Computed values

We ran hybrid DFT (HSE06) on InGaAsSb (No. 99) (+1.5% biaxial strain in the (001) plane) and found that its mean atomic volume is 26.5 Å^3/atom.
When MgCdPbZnSe4 (I-4) (-1% uniaxial strain along [110]) is calculated with DFT (PBEsol), the mean atomic volume is 28.2 Å^3/atom.
We ran PET-OMat-S (machine-learned potential) on La₂RhNi₂ (No. 71) and found that its mean atomic volume is 19.8 Å^3/atom.
When CuAu-ordered InGaSb₂ is calculated with r²SCAN+rVV10, the mean atomic volume is 31.5 Å^3/atom.
When La₂RhGa (No. 123) is calculated with PET-OMat-S (machine-learned potential), the mean atomic volume is 25.1 Å^3/atom.
We ran DFT (PBEsol) on Sc₂PSe (No. 123) and found that its mean atomic volume is 18.8 Å^3/atom.
We ran r²SCAN+D3(BJ) on Ti₃Cu₃SiGe₂ (No. 189) and found that its mean atomic volume is 13.8 Å^3/atom.
We ran EAM (force field) on Pt₂Au (No. 139) and found that its mean atomic volume is 15.8 Å^3/atom.
When CuBS2 (I-42d) (+1% biaxial strain in the (110) plane) is calculated with MS-PBEl, the mean atomic volume is 14.3 Å^3/atom.
When Sc₂GeS₄ (No. 166) is calculated with r²SCAN+D3(BJ), the mean atomic volume is 22.6 Å^3/atom.
We ran vdW-DF3-opt2 on Cd₄Cu₄As₃P (No. 107) and found that its mean atomic volume is 17.7 Å^3/atom.
We ran GFN1-xTB (tight binding) on InGa₂AlP₄ (No. 111) (+1% biaxial strain in the (001) plane) and found that its mean atomic volume is 23.1 Å^3/atom.